NaYMo2O8 [I-4] / DFT-HSE06 / theoretical minimum direct band gap 4.67 eV
LiAlS2 [Pna21] / DFT-HSE06 / theoretical minimum direct band gap 5.40 eV